Computed values

GGA-PBEsol run on Hf4CN3 in #65, point defect B_N (site 1 of 2), 8.33% B-doped finished: density of states within about 0.4 eV of the Fermi energy = 0.235 states/eV per atom
GGA-PBEsol run on L12 Pt3Cd, point defect Ga_Cd, site fraction 1/8 finished: density of states within about 0.4 eV of the Fermi energy = 0.796 states/eV per atom
r²SCAN run on Nb-Ga compound Nb3Ga2 in #127, point defect Hf_Nb (4-fold site), site fraction 1/18 finished: density of states within about 0.4 eV of the Fermi energy = 0.421 states/eV per atom
PBE+rVV10L run on B1 HfN (remark: doubtful) finished: density of states within about 0.4 eV of the Fermi energy = 0.303 states/eV per atom
WC run on Cu3HfSb2 in P4mm finished: density of states within about 0.4 eV of the Fermi energy = 0.369 states/eV per atom
GGA-PBEsol run on Hf3Ti3C2N4 in #8, point defect V_C (q = 0) (next to 2 Hf and 4 Ti), 36-atom simulation cell finished: density of states within about 0.4 eV of the Fermi energy = 0.321 states/eV per atom
GGA-PBE run on Sn3Ge2Si in #156, point defect V_Si (q = 0), 24-atom simulation cell (remark: doubtful) finished: density of states within about 0.4 eV of the Fermi energy = 0.316 states/eV per atom
revPBE run on Y-Sc-Cu compound Y3ScCu4 in #229, point defect Ca_Sc, site fraction 1/4 finished: density of states within about 0.4 eV of the Fermi energy = 0.745 states/eV per atom